Calculated properties

Calculations on an In atom (with a share of the trapped electrons; neighbours O at 2.09, 2.11, 2.14 and 2.45 Å; nearest metal In at 2.81 Å; 3.11 Å from the defect) at interstitial H (charge -1; as a hydroxyl; nearest metals Ga at 2.4 Å, In at 2.6 Å, Ga at 2.8 Å, In at 3.0 Å and In at 3.1 Å) in amorphous In-Ga oxide (In:Ga = 2:1) with r²SCAN (remark: such values missed their lab check, which had only other elements; a learned potential made the glass; metals trap two of the electrons, and in HSE06 such forms are almost never as stable as charge +1) yield a quadrupole coupling C_Q of ¹¹⁵In of -205 MHz and a field-gradient asymmetry η of 0.75.
With r²SCAN ΔSCF on r²SCAN+rVV10 geometries, we obtain for an O atom (in C4H10AlO; bonded to C and Al, and to Zn of the surface) of the adsorbed product of the step AlMe2(OiPr) → AlMe(OiPr)* + Me* on bare wurtzite ZnO(10-10) (coverage 0.75 per nm²) (remark: its lab check passed, but had no case like this; the product may have lower forms) a core-level O 1s binding energy (from the vacuum level of the adsorbate-free surface, calibrated to one measured line) of 536.86 eV, a core-level O 1s binding-energy shift (relative to the substrate's own line) of 1.39 eV, an initial-state part of the O 1s shift (relative to the substrate's own line) of 0.41 eV and a final-state (screening) part of the O 1s shift (relative to the substrate's own line) of 0.98 eV.
With RPBE//rev-vdW-DF2, we obtain for the reaction CNH2* → NH2* + C* on Al/Cu-terminated η2-CuAl(001) (axes b < c < a) (remark: not checked against measurements) a reaction energy (each species adsorbed separately) of -0.98 eV.
With LAK on r²SCAN geometries, we obtain for an O atom (bonded to 1 In and 2 Ga; 2.93 Å from the defect) at an O vacancy (charge +2; the missing O was bonded to 1 In and 2 Ga; nearest metals In at 2.4 Å, Ga at 2.5 Å, Ga at 2.6 Å, Ga at 2.8 Å and Ga at 3.2 Å) in amorphous In-Ga oxide (In:Ga = 1:2) (remark: such values missed their lab check; a learned potential made the glass; includes a lasting rearrangement of the glass) a quadrupole coupling C_Q of ¹⁷O of 4.91 MHz.
With RPBE on r²SCAN geometries, we obtain for Ta-site Y in amorphous TaB2 (mean value over the sites sampled) (remark: not checked against measurements; a learned potential made the glass; sites were chosen for an easy hop of the host's atom) a binding energy to a neighbouring Ta vacancy (positive if they attract) of 0.28 eV, a barrier to hop into a neighbouring Ta vacancy of 1.23 eV and an activation energy of the vacancy hop relative to Ta's own (barrier difference less binding) of -0.89 eV.
With RPBE, we obtain for W_Ni at the CSL interface between NiAl(110) and bcc Ta(110) (one solute per 0.70 nm² of interface, lattice-matched at 2:3 surface cells with a 0° twist, mismatch strain of 0.1% and 0.1% taken up by Ta) (remark: the same calculation in r2SCAN missed its lab check; an idealized interface, with no sites tried inside the Ta; the conductor would break within itself first) a Rice-Wang change in the work of separation per solute atom (negative if embrittling) (solute on the Ta fracture surface) of 1.20 eV.
With r²SCAN ΔSCF on r²SCAN+rVV10 geometries, we obtain for an F atom (bonded to Si of the surface) of reacted WF6 (split into F5W (on N) and F (on Si)) on non-crystalline Si3N4 with 4.3 F and 4.3 NH terminations per nm² (at a coverage of 0.86/nm²) (remark: not checked against measurements; one small patch, and a learned potential made the glass; the surface is metastable, as it has a lower form; other products may be lower) a core-level F 1s binding-energy shift (relative to F bonded to W in gaseous WF6) of -2.20 eV, an initial-state part of the F 1s shift (relative to F bonded to W in gaseous WF6) of -1.61 eV and a final-state (screening) part of the F 1s shift (relative to F bonded to W in gaseous WF6) of -0.59 eV.
With r²SCAN+rVV10, we obtain for the etch step *Al + *OH + HF(g) + HF(g) → *Al-F + HF(g) + H2O(g) (HF turning OH into H2O, with a second HF as the proton's relay) on hydroxylated α-Al2O3(1-102) with 4.1 terminal and 4.1 bridging OH per nm² (1.22 nm² supercell) a change in the cell's outward dipole (after the step, with any gaseous product gone, from the surface before the step) of -0.17 e Å.
Calculations on an O vacancy near the interface of HfO2/SiO2 on Si(001) (2.8 Å into the amorphous HfO2 from interface 3, the second interface of SiO2 with HfO2, at a site bonded to 4 Hf, Fermi level at the VBM of Si, against O2 molecules) with HISS (remark: one site in one model; not checked against measurements) yield a formation energy (charge 0) of 6.66 eV.
Calculations on Sr and Zr co-doped wurtzite GaN (12.5% and 12.5% of cation sites, respectively) (unstressed, one Ga36Sr6Zr6N48 SQS, +P to −P along the lowest unconstrained path located, 48 f.u. switched) with DFT-LDA (remark: not checked against measurements) yield a switching barrier of 68.6 meV per formula unit.
With HSE06//r²SCAN+rVV10, we obtain for partially Br-exchanged GaN(10-10) (6.1 OH per nm² replaced by Br), originally with one OH on each top Ga and one H on each top N (surface unit cell of 0.99 nm²) a highest occupied level of the slab's upper half (relative to vacuum) of -6.76 eV and a lowest unoccupied level of the slab's upper half (relative to vacuum) of -4.29 eV.
Calculations on a near-interface Mo vacancy in the amorphous HfO2/monolayer MoS2 stack (3.0 Å inside the 1L-MoS2 from interface 1, site with 6 bonds to S) with HSE06+D3(BJ) (remark: one site in one model; the carrier is trapped on other atoms nearby; this method missed its lab check) yield an isotropic Mo-95 hyperfine coupling of the atom with the most spin (charge state +1) of 32.1 MHz.